Relaxed structures from a DFT study of CoCp(CO)2 adsorbed on bare anatase TiO2(101)

They can include metastable forms and reference structures, such as a clean host or a free molecule. Learned potentials proposed many of the starting structures, and made any amorphous part.

A slab (C7CoH5O98Ti48), relaxed in r2SCAN+rVV10 with the first 36 atoms held:
159
Lattice="11.3252 0 0 0 10.2475 0 0 0 34" pbc="T T F"
O 3.773 1.525 5
O 7.548 1.525 5
O 11.323 1.525 5
O 1.885 6.649 5
O 5.661 6.649 5
O 9.436 6.649 5
O 1.886 3.627 5.66
O 5.661 3.627 5.66
O 9.436 3.627 5.66
O 3.773 8.751 5.66
O 7.548 8.751 5.66
O 11.323 8.751 5.66
Ti 3.774 3.12 5.878
Ti 7.549 3.12 5.878
Ti 11.324 3.12 5.878
Ti 1.886 8.243 5.878
Ti 5.661 8.243 5.878
Ti 9.436 8.243 5.878
Ti 3.773 0.345 6.408
Ti 7.548 0.345 6.408
Ti 11.323 0.345 6.408
O 3.773 5.083 6.402
O 7.548 5.083 6.402
O 11.323 5.083 6.402
Ti 1.885 5.469 6.408
Ti 5.66 5.469 6.408
Ti 9.435 5.469 6.408
O 1.886 10.207 6.402
O 5.661 10.207 6.402
O 9.436 10.207 6.402
O 3.773 2.171 7.378
O 7.549 2.171 7.378
O 11.324 2.171 7.378
O 1.886 7.295 7.378
O 5.661 7.295 7.378
O 9.436 7.295 7.378
O 5.66 5.042 8.449
O 1.885 5.042 8.451
O 9.435 5.042 8.452
O 3.773 10.164 8.452
O 7.549 10.163 8.452
O 11.323 10.162 8.455
Ti 3.772 1.67 9.321
Ti 7.548 1.669 9.32
Ti 11.323 1.664 9.321
Ti 1.885 6.794 9.322
Ti 5.66 6.796 9.32
Ti 9.437 6.794 9.321
O 1.884 2.069 9.371
O 5.66 2.07 9.369
O 9.436 2.069 9.372
O 3.773 7.195 9.37
O 7.548 7.194 9.37
O 11.323 7.194 9.372
O 3.772 3.566 9.941
O 7.548 3.566 9.941
O 11.323 3.565 9.94
O 1.885 8.689 9.948
O 5.661 8.689 9.946
O 9.436 8.689 9.947
Ti 9.437 3.949 9.99
Ti 1.883 3.951 9.99
Ti 5.66 3.95 9.987
Ti 3.772 9.076 9.992
Ti 7.549 9.074 9.993
Ti 11.323 9.073 10.003
O 3.772 0.611 10.844
O 7.546 0.609 10.844
O 11.322 0.607 10.847
O 1.884 5.734 10.845
O 5.66 5.734 10.842
O 9.438 5.735 10.846
O 1.883 3.53 11.958
O 5.659 3.53 11.955
O 9.436 3.53 11.957
O 11.321 8.647 11.976
O 3.771 8.655 11.962
O 7.554 8.651 11.963
Ti 3.769 0.191 12.814
Ti 7.546 0.188 12.81
Ti 11.322 0.179 12.816
Ti 1.885 5.315 12.811
Ti 5.66 5.317 12.806
Ti 9.438 5.318 12.808
O 1.883 0.574 12.861
O 5.659 0.575 12.86
O 9.434 0.574 12.859
O 3.773 5.701 12.861
O 7.549 5.704 12.857
O 11.322 5.701 12.869
O 3.771 2.071 13.432
O 7.546 2.069 13.433
O 11.321 2.069 13.434
O 1.886 7.192 13.443
O 5.66 7.196 13.428
Ti 1.881 2.47 13.481
Ti 5.659 2.47 13.476
Ti 9.436 2.465 13.477
O 9.437 7.188 13.462
Ti -0.001 7.59 13.521
Ti 3.772 7.596 13.485
Ti 7.548 7.592 13.492
O 1.885 4.224 14.347
O 5.666 4.227 14.345
O 9.43 4.221 14.344
O 3.766 9.352 14.353
O 7.547 9.353 14.351
O 11.319 9.354 14.362
O 1.882 1.977 15.43
O 5.652 1.979 15.425
O 9.437 1.979 15.429
O 3.785 7.108 15.431
O 7.516 7.105 15.435
O 0.028 7.106 15.466
Ti 1.883 3.812 16.387
Ti 5.657 3.811 16.376
Ti 9.436 3.826 16.363
O 0.002 4.205 16.386
O 3.776 4.2 16.37
O 7.54 4.202 16.393
Ti 3.767 8.935 16.398
Ti 7.541 8.947 16.384
Ti 11.313 8.932 16.404
O 1.883 9.325 16.404
O 5.652 9.337 16.382
O 9.428 9.332 16.396
Ti 1.878 1.036 16.933
Ti 5.653 1.035 16.926
Ti 9.433 1.048 16.939
Ti 3.779 6.153 16.925
Ti 7.548 6.164 16.945
Ti 0.016 6.153 16.996
O 1.906 5.655 17.145
O 9.427 5.682 17.053
O 3.769 0.529 17.165
O 7.54 0.538 17.157
O 11.318 0.54 17.161
O 5.656 5.638 17.183
O 1.889 2.64 17.802
O 5.66 2.639 17.801
O 9.422 2.658 17.8
O 3.785 7.754 17.808
O 7.517 7.78 17.797
O 11.305 7.786 17.826
H 7.084 3.942 19.151
O 11.165 5.332 19.245
C 10.162 5.555 19.793
H 5.92 6.29 19.844
C 7.218 4.495 20.069
O 9.152 8.762 20.202
C 8.962 7.637 20.314
C 6.594 5.698 20.445
Co 8.677 5.944 20.504
H 8.713 3.225 21.145
C 8.076 4.097 21.152
C 7.05 6.037 21.77
C 7.933 5.027 22.221
H 6.762 6.92 22.319
H 8.437 4.993 23.172

A slab (C7CoH5O98Ti48), relaxed in r2SCAN+rVV10 with the first 36 atoms held:
159
Lattice="11.3252 0 0 0 10.2475 0 0 0 34" pbc="T T F"
O 3.773 1.525 5
O 7.548 1.525 5
O 11.323 1.525 5
O 1.885 6.649 5
O 5.661 6.649 5
O 9.436 6.649 5
O 1.886 3.627 5.66
O 5.661 3.627 5.66
O 9.436 3.627 5.66
O 3.773 8.751 5.66
O 7.548 8.751 5.66
O 11.323 8.751 5.66
Ti 3.774 3.12 5.878
Ti 7.549 3.12 5.878
Ti 11.324 3.12 5.878
Ti 1.886 8.243 5.878
Ti 5.661 8.243 5.878
Ti 9.436 8.243 5.878
Ti 3.773 0.345 6.408
Ti 7.548 0.345 6.408
Ti 11.323 0.345 6.408
O 3.773 5.083 6.402
O 7.548 5.083 6.402
O 11.323 5.083 6.402
Ti 1.885 5.469 6.408
Ti 5.66 5.469 6.408
Ti 9.435 5.469 6.408
O 1.886 10.207 6.402
O 5.661 10.207 6.402
O 9.436 10.207 6.402
O 3.773 2.171 7.378
O 7.549 2.171 7.378
O 11.324 2.171 7.378
O 1.886 7.295 7.378
O 5.661 7.295 7.378
O 9.436 7.295 7.378
O 7.548 10.165 8.449
O 1.885 5.037 8.455
O 5.66 5.039 8.452
O 9.436 5.039 8.451
O 3.773 10.165 8.451
O 11.324 10.165 8.451
Ti 3.772 1.67 9.32
Ti 7.548 1.671 9.32
Ti 11.324 1.669 9.321
Ti 1.886 6.786 9.321
Ti 5.661 6.791 9.321
Ti 9.437 6.793 9.322
O 1.885 2.069 9.372
O 5.66 2.07 9.37
O 9.436 2.07 9.37
O -0.001 7.191 9.371
O 3.773 7.191 9.371
O 7.548 7.192 9.37
O 3.772 3.564 9.946
O 7.548 3.564 9.946
O 11.324 3.564 9.948
O 1.886 8.688 9.94
O 5.661 8.688 9.94
O 9.436 8.688 9.94
Ti 1.885 3.948 10.003
Ti 5.66 3.949 9.994
Ti 9.436 3.951 9.991
Ti 0 9.073 9.989
Ti 3.772 9.072 9.989
Ti 7.548 9.073 9.986
O -0.001 0.609 10.844
O 3.771 0.61 10.845
O 7.548 0.608 10.842
O 1.886 5.729 10.847
O 5.662 5.731 10.844
O 9.437 5.733 10.844
O 1.887 3.521 11.975
O 5.654 3.524 11.964
O 9.437 3.529 11.961
O 0 8.652 11.956
O 3.772 8.651 11.955
O 7.549 8.652 11.954
Ti 3.771 0.191 12.808
Ti 7.547 0.19 12.806
Ti 11.323 0.188 12.81
Ti 1.886 5.299 12.816
Ti 5.661 5.307 12.812
Ti 9.439 5.311 12.814
O 1.886 0.575 12.869
O 5.659 0.577 12.857
O 9.435 0.574 12.86
O 0 5.694 12.861
O 3.774 5.693 12.859
O 7.549 5.695 12.859
O 7.548 2.069 13.428
O 11.321 2.066 13.443
O 1.887 7.19 13.432
O 5.661 7.189 13.431
O 9.437 7.192 13.43
O 3.772 2.062 13.463
Ti 1.883 2.463 13.521
Ti 5.66 2.465 13.493
Ti 9.435 2.469 13.484
Ti 0.002 7.591 13.479
Ti 3.772 7.586 13.475
Ti 7.548 7.59 13.475
O 3.778 9.341 14.343
O 7.541 9.347 14.345
O 11.322 9.344 14.345
O 1.889 4.227 14.362
O 5.661 4.225 14.353
O 9.441 4.225 14.353
O 5.693 1.977 15.438
O 9.42 1.979 15.43
O 0 7.096 15.427
O 3.772 7.098 15.426
O 7.554 7.096 15.423
O 1.855 1.977 15.465
Ti 1.894 3.801 16.404
Ti 5.666 3.814 16.389
Ti 9.441 3.805 16.398
O 0 4.195 16.403
O 3.779 4.202 16.396
O 7.554 4.204 16.385
Ti -0.001 8.931 16.384
Ti 3.771 8.945 16.36
Ti 7.55 8.928 16.375
O 1.88 9.323 16.382
O 5.667 9.318 16.394
O 9.43 9.318 16.367
Ti 5.659 1.033 16.947
Ti 9.427 1.024 16.924
Ti 0.004 6.155 16.93
Ti 3.774 6.165 16.935
Ti 7.554 6.151 16.923
Ti 1.865 1.023 16.995
O 11.301 0.526 17.14
O 3.78 0.551 17.054
O 7.551 0.507 17.185
O 9.439 5.647 17.161
O 1.89 5.658 17.159
O 5.666 5.656 17.157
O 5.684 2.646 17.803
O 9.425 2.624 17.807
O 1.903 2.655 17.826
O 3.784 7.775 17.798
O 7.551 7.755 17.798
O 11.318 7.758 17.799
H 6.04 8.927 19.119
O 2.014 0.183 19.227
C 3.019 0.36 19.788
H 7.278 0.958 19.897
C 5.92 9.449 20.056
O 4.111 3.52 20.309
C 4.272 2.388 20.385
C 6.579 0.372 20.475
Co 4.508 0.682 20.523
H 4.377 8.195 21.079
C 5.042 9.044 21.119
C 6.123 0.684 21.806
C 5.204 9.936 22.217
H 6.433 1.54 22.386
H 4.69 9.888 23.163
